crystal	space group	case	functional	result
W	Im$\bar{3}$m, No. 229	interstitial F at the 1/2⟨111⟩ 71° mixed dislocation, Burgers vector b = 1/2⟨111⟩, ξ = ⟨111⟩, glide on (110), linear defect density of 1 per 8.2 Å	DFT (PBEsol)	distance from F to its nearest atom (in the bulk) 2 Å; Löwdin charge of F (in the bulk) -0.26 e
Ge	Fd$\bar{3}$m, No. 227	interstitial F at the 30° Shockley partial, Burgers vector 1/6⟨112⟩, line along ⟨110⟩, glide plane (111), core structure: glide set, with its core atoms paired along the line, one defect per 16.1 Å of line	r2SCAN meta-GGA	distance from F to its nearest atom (in the bulk, charge -1) 2.42 Å; Löwdin charge of F (in the bulk, charge -1) -0.58 e
Ru	P63/mmc	interstitial F at the prismatic ⟨a⟩ edge dislocation, Burgers vector 1/3⟨11-20⟩, line along [0001], glide plane (1-100), one defect per 8.5 Å of line	DFT (PBEsol)	distance from F to its nearest atom (in the bulk) 1.92 Å; Löwdin charge of F (in the bulk) -0.33 e
Mo	Im$\bar{3}$m, No. 229	interstitial F at the 1/2⟨111⟩ 71° mixed dislocation, Burgers vector b = 1/2⟨111⟩, ξ = ⟨111⟩, glide on (110), linear defect density of 1 per 8.1 Å	DFT (PBEsol)	distance from F to its nearest atom (at the core) 2.13 Å; Löwdin charge of F (at the core) -0.40 e; distance of its best site from the core's centre 2.0 Å; excess Voronoi volume of its best site in the clean core 6.2 %
GaN	P6$_{3}$mc, No. 186	interstitial F at the threading screw (c-type) dislocation, screw dislocation, b = [0001], line parallel to b, lowest-energy core configuration found, 1 defect per 10.4 Å of dislocation length	r2SCAN meta-GGA	distance from F to its nearest atom (at the core, charge +1) 1.82 Å; Löwdin charge of F (at the core, charge +1) -0.40 e; distance of its best site from the core's centre (charge +1) 0.6 Å; excess Voronoi volume of its best site in the clean core (charge +1) 1.4 %
SiC	P63mc	F on C's site at the C core of the basal 90° Shockley partial, 4H polytype, Burgers vector 1/3⟨1-100⟩, line along ⟨11-20⟩, glide plane (0001), core structure: glide set, with the double-period reconstruction, one defect per 12.3 Å of line	r2SCAN meta-GGA	distance from F to its nearest atom (at the core, charge +1) 1.81 Å; Löwdin charge of F (at the core, charge +1) -0.40 e; distance of its best site from the core's centre (charge +1) 0.4 Å; excess Voronoi volume of its best site in the clean core (charge +1) -5.6 %
Al	Fm$\bar{3}$m, No. 225	interstitial F at the 1/2⟨110⟩ edge dislocation, Burgers vector b = 1/2⟨110⟩, ξ = ⟨112⟩, glide on (111), linear defect density of 1 per 9.8 Å	DFT (PBEsol)	distance from F to its nearest atom (at the core) 1.84 Å; Löwdin charge of F (at the core) -0.42 e; distance of its best site from the core's centre 1.0 Å; excess Voronoi volume of its best site in the clean core 4.2 %
Rh	Fm$\bar{3}$m, No. 225	interstitial F at the 1/2⟨110⟩ edge dislocation, Burgers vector b = 1/2⟨110⟩, ξ = ⟨112⟩, glide on (111), linear defect density of 1 per 9.3 Å	DFT (PBEsol)	distance from F to its nearest atom (at the core) 2.01 Å; Löwdin charge of F (at the core) -0.46 e; distance of its best site from the core's centre 3.4 Å; excess Voronoi volume of its best site in the clean core 4.8 %
Cu	Fm-3m	interstitial F at the 1/2⟨110⟩ edge dislocation, Burgers vector 1/2⟨110⟩, line along ⟨112⟩, glide plane (111), one defect per 8.7 Å of line	DFT (PBEsol)	distance from F to its nearest atom (at the core) 1.99 Å; Löwdin charge of F (at the core) -0.64 e; distance of its best site from the core's centre 4.4 Å; excess Voronoi volume of its best site in the clean core 2.6 %